| crystal | space group | system | theory | remark | result | experimental value |
|---|---|---|---|---|---|---|
| 1T-PtSe₂ | - | free-standing 2D crystal, layer count 2 | SevenNet-0 (machine-learned potential) | doubtful: it includes the strain energy of another functional's geometry | cleaving energy -0.2 J m⁻² | - |
| InAs | Pa-3 | (001) surface, 11.1 Å film | PET-OMat-S+D3(BJ) (machine-learned potential) | - | surface energy 0.6 J m⁻² | InAs (F-43m): surface energy = 0.43 J/m² (single crystal, (110) face, indentation) |